Calculated properties

With r²SCAN + a Boltzmann size-effect model, we obtain for B2 IrAl (Pm-3m, no. 221) ((111)-oriented single crystal, current direction [10-1], completely diffuse boundary scattering at the surfaces) (remark: not checked against measurements; its bulk resistivity comes from a calculation that missed its lab check) an electrical resistivity as a 5 nm thin film at 295 K of 25.8 μΩ cm, an electrical resistivity as a 10 nm thin film at 295 K of 16.4 μΩ cm and an electrical resistivity as a 20 nm thin film at 295 K of 10.8 μΩ cm.